DFT results

With PET-OMat-S (machine-learned potential), we obtain for Mn2FeAl3 in P4/mmm, No. 123 (-1% biaxial strain in the (001) plane) an average volume per atom of 13 A^3/atom.

With HSE06, we obtain for K4Mg4As2BiSb in I4mm, No. 107 an average volume per atom of 30 A^3/atom.

Calculations on YTaO4 in P-4m2, No. 115 (at 5 GPa) with PBEsol (remark: without LO-TO splitting) yield an ω_max(Γ) of 685 cm⁻¹. Experimentally, YTaO4 (M fergusonite (monoclinic)) at ambient pressure has a highest zone-centre phonon of 825 cm⁻¹ (Raman-active modes only, Raman spectroscopy).

Calculations on Ag4CuAuBi2Te8 in I-4m2, No. 119 (on the lattice of Ag4CuAuV2Te8) with r²SCAN yield an average nearest-neighbor distance ⟨d_NN⟩ of 2.822 Å and a mean distance between the bismuth site and the 4 closest atoms of 3.016 Å.

With HISS, we obtain for C9H6AuClN3PS3 in P-1, No. 2 (at 2 GPa) a calculated VBM–CBM gap of 4.2 eV.

Calculations on Na4C4P3N in Pmm2, No. 25 with r²SCAN yield an average volume per atom of 20 A^3/atom.

With SOGGA, we obtain for Ti2CdBr4 in C2/m, No. 12 an E_f of -1.0 eV/atom.

With rVV10, we obtain for ZrSPo in Pnma, No. 62 (remark: without LO-TO splitting) an ω_max(Γ) of 299 cm⁻¹.

With mTASK, we obtain for Mg2SnO4 in C2/m a conduction-band effective mass of 0.38 mₑ.

Calculations on LaMn2 in Fd-3m, No. 227 with r²SCAN (remark: not the ground state) yield a net spin moment of 2.1 μB/atom.

With v2-sregTM, we obtain for HfGa2 in Cmcm, No. 63 (remark: doubtful) a density of states within about 0.2 eV of the Fermi energy of 0.506 states/eV per atom.

Calculations on Ti3GeO in Cmcm with PBEsol+DMFT yield a largest persistent d-electron local moment in the paramagnet of 0.134 μB, an instantaneous d-shell moment (maximum over sites) of 1.621 μB and a quasiparticle mass enhancement factor m*/m_b of 1.232.

With Stillinger-Weber (force field), we obtain for Cd4HgS3Te2 in Cm, No. 8 a min. optical phonon freq. at Γ (imag. as negative) of 51.66 cm⁻¹.

With PBEsol, we obtain for MoAu3Te4 in P-43m, No. 215 (on the lattice of MoCu3Te4) a density of states within about 0.2 eV of the Fermi energy of 0.446 states/eV per atom, a spin polarization near E_F of 53.00 % and a largest on-site spin moment of 0.801 μB.

With HSE06, we obtain for Sc3Y2Ga2N7 in R3m, No. 160 (-2.4% biaxial strain in the (0001) plane) a calculated VBM–CBM gap of 1.3 eV.

Calculations on Ti3Ni4 in I4/mmm with GAM yield a density of states within about 0.2 eV of the Fermi energy of 1.176 states/eV per atom.

Calculations on NaCuNiSe2 in Cm with r²SCAN yield a mean distance between the nickel site and the 7 closest atoms of 2.531 Å.

With PBEsol, we obtain for Mg3HgZn3S7 in R3m, No. 160 an average volume per atom of 21 A^3/atom.

Calculations on P4S9 in P21/c, No. 14 (-2% uniaxial strain along [100]) with rVV10 yield a calculated VBM–CBM gap of 2.2 eV.

With optPBE-vdW, we obtain for SiH4 in I-43m (-2.4% biaxial strain in the (111) plane) (remark: doubtful) a conduction-band effective mass of 0.90 mₑ.

With r²SCAN, we obtain for Co2P2O7 in P21/c, No. 14 a calculated VBM–CBM gap of 1.7 eV.

Calculations on SrPtSb in P63/mmc, No. 194 with r²SCAN yield an average volume per atom of 27 A^3/atom.

With PBEsol, we obtain for MnCo2Sn in Fm-3m a density of states within about 0.2 eV of the Fermi energy of 0.327 states/eV per atom, a Fermi velocity averaged over the Fermi surface of 5.355 10⁵ m/s, a spin polarization near E_F of 81.66 %, a largest on-site spin moment of 3.130 μB, a magnetocrystalline anisotropy energy (positive for an easy axis) of 0.000 meV/atom and a MAE per unit volume (positive for easy-axis anisotropy) of 0.000 MJ/m³. In the lab, MnCo2Sn (Fm-3m) shows an ordered moment of 3.6 μB (L2_1, for Mn).

Calculations on YGaN2 in P-3m1 with PBEsol yield a min. optical phonon freq. at Γ (imag. as negative) of -223.2 cm⁻¹, a strong-absorption edge at α = 10 × 10⁴ cm⁻¹ of 1.639 eV, a reflectance at 589 nm of 31.74 %, an optical constant n at 589 nm of 3.423, an optical extinction coefficient at a wavelength of 589 nm of 0.704 and an optical constant n at 193 nm of 2.253.

With rev-vdW-DF2, we obtain for SnGeO2 in Pc, No. 7 (+1% biaxial strain in the (010) plane) an average volume per atom of 18 A^3/atom.

Calculations on Hf6NiPt in Pm-3, No. 200 (on the lattice of Nb6NiPt) with LDA yield a density of states within about 0.2 eV of the Fermi energy of 0.951 states/eV per atom.

Calculations on L10 NiFe (+1.5% uniaxial strain along [100]) with PBEsol (remark: not the ground state) yield a density of states within about 0.4 eV of the Fermi energy of 1.278 states/eV per atom, a largest on-site spin moment of 2.380 μB, an energy difference ΔE with respect to the unstrained lattice of 1.944 meV/atom and a σ_uniaxial (tensile > 0) of 3.740 GPa. Experiment gives unstrained Fe0.5Ni0.5 (alloy, Fm-3m) an ordered moment of 2.6 μB (for Fe, neutron diffraction and magnetometry).

Calculations on CdAl2SiO6 in R3 with MACE-MPA-0 (machine-learned potential) (remark: without LO-TO splitting) yield an ω_max(Γ) of 800 cm⁻¹.

With PBEsol, we obtain for IrCu4Al5 in C2/m a θ_D from elastic constants of 454.6 K.

Calculations on Mn5SeTe4 in I-4m2 with MACE-MPA-0 (machine-learned potential) (remark: not the ground state) yield a bulk modulus K of 39 GPa.

With r²SCAN, we obtain for Pd2Ni2Al in I4/mmm, No. 139 a net spin moment of 0.3 μB/atom.

Calculations on Bi3SbO2S4 in Cm (at 4.5 GPa) with sX-LDA yield a calculated VBM–CBM gap of 1.3 eV.